interstitial H near the interface of Al2O3 on Al0.25Ga0.75N(0001), 4.6 Å into the amorphous Al2O3 from interface 2, the N face, (000-1), of Al0.25Ga0.75N against Al2O3, bonded to 1 O at charge +1, bonded to 2 Al at charge -1; HSE06 (remark: one site in one model; one charge is only metastable; its depth differs with its charge; this method missed its lab check); energy of the +1/0 transition level relative to the valence-band edge of Al0.25Ga0.75N: 4.93 eV; EC − Et (+1/0, Al0.25Ga0.75N): -1.22 eV; E(+1/0) − EV, with EV of amorphous Al2O3: 5.59 eV; depth of the (+1/0) defect level below the conduction band edge of amorphous Al2O3: -0.16 eV
Al vacancy in the near-interface region of SiO2 on polar-face Al0.25Ga0.75N, in Al0.25Ga0.75N, 1.4 Å from interface 2 (Al0.25Ga0.75N (000-1), N face, against SiO2), 4 N neighbours; HISS (remark: one site in one model; the defect moves or rebonds away from this site; includes a wider rearrangement of the stack; not converged with the cell's size; the same calculation in HSE06 missed its lab check); energy of the +3/+2 transition level relative to the valence-band edge of Al0.25Ga0.75N: 1.39 eV; energy of the +2/+1 transition level relative to the valence-band edge of Al0.25Ga0.75N: 1.59 eV
N dangling-bond site backed by two Si with H added, close to the Si3N4/polar-Al0.25Ga0.75N interfaces, 2.8 Å into the a-Si3N4 layer from interface 1 with the (0001) metal face of Al0.25Ga0.75N; HISS (remark: one site in one model; a metastable level in HSE06; a lower structure may be missing; the carrier is trapped on other atoms nearby; the same calculation in HSE06 missed its lab check); energy of the +1/0 transition level relative to the valence-band edge of Al0.25Ga0.75N: 1.11 eV